{"compound": "Al3GaP4", "space_group": "P-43m", "system": "zinc-for-aluminum substitution, ordered alloy", "method": "DD-RSH-CAM", "remark": "a further charge may be stable; this method missed its lab check", "max. stable charge state q [e]": 0.00, "lowest stable charge state q [e]": -1}
{"compound": "alpha-molybdenum(IV) telluride", "system": "gallium-for-molybdenum substitution", "method": "HSE06 hybrid DFT", "remark": "this charge state isn't settled", "shortest Ga–Te separation, defect charge -2 [Å]": 2.73, "Ga displacement from the ideal lattice site, charge state -2 [Å]": 0.12}
{"compound": "amorphous multicomponent oxide with In, Ga and Zn cations in a mole ratio of 4:1:1", "system": "O atom (bonded to 1 In and 2 Zn; 3.32 Å from the defect) at interstitial H (charge +1; as a hydroxyl; nearest metals Ga at 2.7 Å, Ga at 2.7 Å, In at 2.8 Å, In at 2.8 Å and In at 3.0 Å)", "method": "r2SCAN meta-GGA", "remark": "not checked against measurements; a learned potential made the glass; without the cell's charged background, about 0.2 eV higher per unit of positive charge; with the core hole its sign may differ", "initial-state oxygen 1s core-electron binding energy minus its mean value in the film without defects [eV]": -0.40, "change in the atom's initial-state O 1s binding energy on introducing the defect [eV]": 0.25}
{"compound": "(100) surface of Si0.5Ge0.5 in the 2×1 reconstruction with one H at each end of every dimer", "system": "etch step H(g) → H (on the site's neighbour Si), with the surface's Si-Si parted (the first reaction of H• near the Ge-Si back bond of (*Ge)(*Si)(*SiH)GeH), near the site: one Si that starts bonded to Si at 2.34, Si at 2.36, Si at 2.39 and Ge at 2.40 Å, 1.22 nm² cell", "method": "r2SCAN+rVV10", "remark": "its k-points omit Γ, so the gap may be too wide; one random arrangement of the alloy", "highest occupied orbital energy of the initial slab on the absolute vacuum scale [eV]": -5.06, "energy of the lowest unoccupied state of the initial slab, referenced to vacuum [eV]": -3.38}